First-principles data

MS1 gives Ca2PtPdPb4 (Amm2) (on the lattice of Ba2PtPdPb4) a N(E) within ~0.2 eV of EF of 0.440 states/eV per atom.
PBEsol+SOC predicts that SmCo3B2 (P6/mmm, no. 191) (-2.4% [0001] uniaxial strain) has a N(E) within ~0.2 eV of EF of 1.756 states/eV per atom, a largest on-site spin moment of 5.247 μ_B and a max. abs. orbital moment on a single atom of 2.174 μ_B.
HSE06 predicts that TaAg8 (I4/mmm, no. 139) ((001)-plane biaxial strain: -1.6%) has a N(E) within ~0.2 eV of EF of 0.469 states/eV per atom.
HISS predicts that NbAgCu4 (F-43m, no. 216) has a N(E) within ~0.2 eV of EF of 0.322 states/eV per atom, a G_Hill of 71.62 GPa, a Young's modulus (Voigt–Reuss–Hill average) of 185.8 GPa, an elastic stiffness constant C11 of 234.5 GPa, an elastic stiffness constant C12 of 112.0 GPa and an elastic stiffness constant C44 of 79.55 GPa.
LDA predicts that Al4Se3S2 (C2/m, no. 12) has a N(E) within ~0.2 eV of EF of 0.220 states/eV per atom.
mBEEF gives Nb3WSe6 (R3) (remark: doubtful: the average over energy may be far from the value at the Fermi level itself, and can even change the other way) a N(E) within ~0.2 eV of EF of 0.680 states/eV per atom.
r²SCAN predicts that L12 AgCu3 has a N(E) within ~0.2 eV of EF of 0.297 states/eV per atom, a G_Hill of 46.28 GPa, a Young's modulus (Voigt–Reuss–Hill average) of 125.2 GPa, an elastic stiffness constant C11 of 173.7 GPa, an elastic stiffness constant C12 of 125.3 GPa and an elastic stiffness constant C44 of 71.36 GPa.
PBEsol predicts that InAlB2P4 (P3m1, no. 156) ((0001)-plane biaxial strain: -3%) has a N(E) within ~0.2 eV of EF of 0.251 states/eV per atom, an E_strained − E_unstrained of 19.12 meV/atom and an average in-plane stress (tensile positive) of -5.931 GPa.
LDA gives Ti2SnS3Se3 (P3m1) (-1.5% uniaxial strain along [1-100], other dimensions held) a N(E) within ~0.2 eV of EF of 0.194 states/eV per atom.
LDA predicts that CrB3 (R-3m, no. 166) has a N(E) within ~0.2 eV of EF of 0.174 states/eV per atom.
PBEsol predicts that MgAg5 (C2/m) has a N(E) within ~0.2 eV of EF of 0.263 states/eV per atom.
mBEEF gives TaCo (Pm-3m, no. 221) (remark: not the ground state) a N(E) within ~0.2 eV of EF of 0.356 states/eV per atom, a mean Fermi speed of 5.039 10⁵ m/s, a spin polarization P close to the Fermi level of 24.87 % and a largest on-site spin moment of 1.635 μ_B.
PBEsol gives Hf2GaAl3 (R-3m) (remark: doubtful) a N(E) within ~0.2 eV of EF of 0.317 states/eV per atom.
PBEsol predicts that NbMoAl6 (P4/mmm, no. 123) (-3% [001] uniaxial strain) has a N(E) within ~0.2 eV of EF of 0.505 states/eV per atom, an E_strained − E_unstrained of 10.75 meV/atom and a uniaxial stress σ (positive in tension) of -7.595 GPa.
r²SCAN gives NbTi4Mo5 (P4/mmm) a N(E) within ~0.2 eV of EF of 1.429 states/eV per atom.
HSE06 predicts that NdRu2AsP (I4mm, no. 107) (with the lattice vectors of LaRu2AsP) has a N(E) within ~0.2 eV of EF of 0.814 states/eV per atom, a spin polarization P close to the Fermi level of 65.79 % and a largest on-site spin moment of 3.545 μ_B.
r²SCAN gives Mo2CdC (R3m, no. 160) a N(E) within ~0.2 eV of EF of 0.719 states/eV per atom and a mean Fermi speed of 3.485 10⁵ m/s.
OFR2 gives CrCu5P (P4/mmm, no. 123) (remark: not the ground state) a N(E) within ~0.2 eV of EF of 0.513 states/eV per atom, a spin polarization P close to the Fermi level of 28.96 % and a largest on-site spin moment of 3.612 μ_B.
PBEsol gives W2Ru (Cmcm) a N(E) within ~0.2 eV of EF of 0.816 states/eV per atom.
MS1 gives Au2Pb5 (R-3m, no. 166) a N(E) within ~0.2 eV of EF of 0.511 states/eV per atom.
PBEsol gives CaAg2GeS4 (I-42m) (-1% uniaxial strain along [001]) a N(E) within ~0.2 eV of EF of 0.016 states/eV per atom, an E_strained − E_unstrained of 0.365 meV/atom and a uniaxial stress σ (positive in tension) of -0.500 GPa.
PBEsol+SOC predicts that UPt2Sn (P63/mmc, no. 194) ((0001)-plane biaxial strain: +0.8%) (remark: doubtful) has a N(E) within ~0.2 eV of EF of 1.767 states/eV per atom, a largest on-site spin moment of 0.509 μ_B and a max. abs. orbital moment on a single atom of 0.440 μ_B.
r²SCAN predicts that Zr3NbAl2C2 (P3m1) has a N(E) within ~0.2 eV of EF of 0.365 states/eV per atom, a G_Hill of 101.7 GPa, a Young's modulus (Voigt–Reuss–Hill average) of 246.4 GPa, an elastic stiffness constant C11 of 276.7 GPa, an elastic stiffness constant C12 of 65.65 GPa and an elastic stiffness constant C13 of 87.46 GPa.
r²SCAN predicts that Sc3N (R-3c, no. 167) (with the lattice vectors of Sc3O) (remark: doubtful: the average over energy may be far from the value at the Fermi level itself, and can even change the other way) has a N(E) within ~0.2 eV of EF of 1.130 states/eV per atom.
PBEsol gives WAu4 (I4/m) (+1% uniaxial strain along [100]) (remark: doubtful: the average over energy may be far from the value at the Fermi level itself, and can even change the other way) a N(E) within ~0.2 eV of EF of 0.972 states/eV per atom.
r²SCAN+D3(BJ) predicts that MoSe2 (P21/m) (-3.6% biaxial strain in the (001) plane, other dimensions held) has a N(E) within ~0.2 eV of EF of 0.224 states/eV per atom, an E_strained − E_unstrained of 42.30 meV/atom and an average in-plane stress (tensile positive) of -9.198 GPa.
WC predicts that ZrTaNb (P3m1, no. 156) has a N(E) within ~0.2 eV of EF of 1.397 states/eV per atom and a mean Fermi speed of 2.881 10⁵ m/s.
HSE06 predicts that molybdenum monophosphide (P-6m2, no. 187) ((11-20)-plane biaxial strain: +2%, cell clamped out of plane) has a N(E) within ~0.2 eV of EF of 0.302 states/eV per atom, a mean Fermi speed of 7.601 10⁵ m/s, an E_strained − E_unstrained of 21.54 meV/atom and an average in-plane stress (tensile positive) of 11.76 GPa.
HSE06 predicts that RuCuAl4 (C2/m, no. 12) (+3% [100] uniaxial strain) has a N(E) within ~0.2 eV of EF of 0.174 states/eV per atom.
v2-sregTM gives Y3RuGa3Ge2 (P-62m, no. 189) a N(E) within ~0.2 eV of EF of 0.343 states/eV per atom.
PBEsol predicts that TiMn2Mg (P4/mmm, no. 123) (remark: doubtful) has a N(E) within ~0.2 eV of EF of 0.900 states/eV per atom, a mean Fermi speed of 2.511 10⁵ m/s, a spin polarization P close to the Fermi level of -53.80 %, a largest on-site spin moment of 2.248 μ_B, a magneto-crystalline anisotropy energy per atom (positive values indicate an easy axis) of -0.006 meV/atom and a Ku of -0.074 MJ/m³.
PBEsol gives TiCo3 (Fm-3m, no. 225) a N(E) within ~0.2 eV of EF of 2.271 states/eV per atom, a mean Fermi speed of 1.224 10⁵ m/s, a spin polarization P close to the Fermi level of -70.53 % and a largest on-site spin moment of 1.454 μ_B.